We ran r²SCAN on Zr<sub>5</sub>Co<sub>2</sub>Ni [I4/mcm] and found that its maximum local spin magnetic moment μ<sub>spin</sub> within a sphere is 0.30 μB.

We ran r²SCAN on Hf<sub>8</sub>Rh<sub>3</sub>Ag [P4/mmm] and found that its absorptive part ε<sub>2</sub> of the interband dielectric function averaged from 800 to 2500 nm is 34.

We ran r²SCAN on CeOsSi [P4/nmm] and found that its L* value is 71, its color coordinate a* is 5, its CIE b* is -2 and its CIE 1976 a,b chroma is 6.

When SrMg<sub>2</sub>Hf<sub>2</sub>O<sub>7</sub> [I4/mmm] is calculated with r²SCAN, the formation energy is -3.39 eV/atom.

When YFe<sub>8</sub>Al<sub>4</sub> [I4/mmm] is calculated with r²SCAN, the mean atoms-in-molecules (AIM) charge on Y is 1.63 e, the mean atoms-in-molecules (AIM) charge on Fe is -0.59 e and the mean atoms-in-molecules (AIM) charge on Al is 0.78 e.

We ran r²SCAN on VNi<sub>5</sub>Zn<sub>2</sub> [I4/mmm] and found that its vanadium 3d density of states at the Fermi energy per eV per vanadium atom is 0.85, its nickel 3d density of states at the Fermi energy per eV per nickel atom is 0.44 and its zinc 3d density of states at the Fermi energy per eV per zinc atom is 0.010.

We ran r²SCAN on Pt<sub>5</sub>GeSb [P4/mmm] and found that its G is 24.6 GPa, its modulus of elasticity is 71.0 GPa, its Poisson ratio (ν) is 0.44, its ρ is 16.7 g cm⁻³, its inverse volume compressibility is 202 GPa and its universal anisotropy is 9.3.

When V<sub>4</sub>WMn [P2/m] is calculated with r²SCAN, the electronic density of states at the Fermi level N(E<sub>F</sub>) is 0.83 per eV per atom.

When Au<sub>4</sub>GaSnSb<sub>2</sub> [I4/mmm] is calculated with r²SCAN, the gold 5d density of states at the Fermi energy per eV per gold atom is 0.097, the gallium 4s density of states at the Fermi energy per eV per gallium atom is 0.090, the gallium 4p density of states at the Fermi energy per eV per gallium atom is 0.38, the tin 5s density of states at the Fermi energy per eV per tin atom is 0.047, the tin 5p density of states at the Fermi energy per eV per tin atom is 0.68 and the antimony 5s density of states at the Fermi energy per eV per antimony atom is 0.048.

We ran r²SCAN on Sm<sub>3</sub>NiSi<sub>2</sub> [Pnma] and found that its electronic density of states at the Fermi level N(E<sub>F</sub>) is 0.40 per eV per atom.

When La<sub>2</sub>PdZn<sub>4</sub>Al<sub>3</sub> [P-4m2] is calculated with r²SCAN, the plasma energy ħω_p is 4.17 eV, the Fermi velocity v<sub>F</sub> (rms) is 5.87 ×10⁵ m/s, the ρλ is 18.1 ×10⁻¹⁶ Ω m², the minimum plasma frequency is 4.07 eV, the largest principal plasma frequency is 4.22 eV and the figure of merit ρλ along the optimal transport axis is 17.5 ×10⁻¹⁶ Ω m².

When Y<sub>2</sub>MgPt<sub>3</sub>Ga<sub>4</sub> [P-4m2] is calculated with r²SCAN, the atomic volume is 18.8 Å³ per atom.

We ran r²SCAN on La<sub>2</sub>Rh<sub>2</sub>Zn [C2/c] and found that its imaginary dielectric function ε<sub>2</sub> (interband only) at 0.5 eV is 75, its imaginary dielectric function ε<sub>2</sub> (interband only) at 0.75 eV is 39, its imaginary dielectric function ε<sub>2</sub> (interband only) at 1 eV is 26, its imaginary dielectric function ε<sub>2</sub> (interband only) at 1.25 eV is 24, its imaginary dielectric function ε<sub>2</sub> (interband only) at 1.5 eV is 22 and its imaginary dielectric function ε<sub>2</sub> (interband only) at 2 eV is 19.

We ran r2SCAN shifted to the HSE06 gap on Ba<sub>2</sub>BiV<sub>3</sub>O<sub>11</sub> [P2<sub>1</sub>/c] and found that its real part of the refractive index for E ∥ b at 589 nm is 2.06, its refractive index at 589 nm normal to the bc plane is 2.10 and its refractive index for 589 nm light polarised parallel to the c-axis is 2.14.

We ran r2SCAN+rVV10 shifted to the HSE06 gap on RbAgPtBr<sub>6</sub> [P312] and found that its computed E<sub>onset</sub> − E<sub>g</sub> is 0.10 eV, its photon energy at which the direct absorption coefficient reaches 10 μm⁻¹ is 2.31 eV, its 589 nm absorption coefficient due to k-conserving transitions is 0.00 per μm and its photovoltaic efficiency limit of a 0.5 μm film from direct optical transitions is 11.7 %.

We ran r2SCAN+rVV10 on BaSr<sub>2</sub>MnSe<sub>4</sub> [Cmcm] and found that its elastic tensor component C<sub>11</sub> is 83.9 GPa, its elastic tensor component C<sub>12</sub> is 33.0 GPa, its elastic tensor component C<sub>13</sub> is 22.3 GPa, its elastic tensor component C<sub>22</sub> is 67.4 GPa, its elastic tensor component C<sub>23</sub> is 28.3 GPa and its elastic tensor component C<sub>33</sub> is 70.2 GPa.